DFT results

Q: What does LAK on r²SCAN geometries give for an O atom (neighbours Ga at 1.85 Å (which has 3 O), Zn at 2.01 Å (4 O), Zn at 2.04 Å (4 O), Zn at 2.12 Å (5 O); 3.21 Å from the defect) at an O vacancy (charge +1; the missing O was bonded to 2 In, 1 Ga and 1 Zn; nearest metals Ga at 1.7 Å, In at 2.4 Å, Zn at 2.6 Å, In at 2.8 Å and Zn at 3.2 Å) in am-InGaZnO4 (remark: a learned potential made the glass; this form is never the stable one in HSE06)?
A: The s-like net spin within the atom's PAW radius is 0.005 electrons and the p-electron spin moment of the atom within its PAW sphere is 0.046 electrons.